Task: estimate the HISS result for the Cu interstitial (Cu(i)) in alpha-aluminum(III) oxide [#167] (M_tot = 0 μ_B at q = +1, M_tot = 1 μ_B at q = 0) (remark: one charge is never the lowest (negative U); such values missed their lab check).
Answer: vertical optical ionization energy, electron to the conduction band, initial charge state 0 3.12 eV and vertical emission energy for radiative capture of a hole by the defect in charge state 0 6.33 eV